compound & system & theory & remark & Fermi-referenced Ni 2p3/2 XPS binding energy calibrated to a single measured peak [eV] \\
\hline
bare Pnma-NiSi(010) (shortest cell edge along b) & surface Ni atom (bonded to 4 Si, and to F of the adsorbate; 0.1 Å above the adsorbate-free surface's top heavy atom) beside intact adsorbed MoF6, coverage = 0.89/nm2 & PBEsol ΔSCF on r²SCAN+rVV10 geometries & its lab check passed, but had no case like this; the thin slab distorts; the surface is metastable, as it has a lower form; partly dissociated, with a bond stretched by over 18%; its calibration, in a metal, may not carry over; at best metastable, as a reacted form is lower & 852.73 \\